{"formula": "Rb3RhCl7", "sg": "P4/mbm", "xc": "r2SCAN+rVV10", "average volume per atom [Å3/atom]": 28}
{"formula": "Ra3Y4O9", "sg": "R32", "xc": "r²SCAN", "average volume per atom [Å3/atom]": 18}